Calculated properties

compound	functional	shortest P-P distance [Å]	shortest P-W distance [Å]	shortest W-W distance [Å]
beta-tungsten diphosphide	rev-vdW-DF2	2.172	2.492	3.181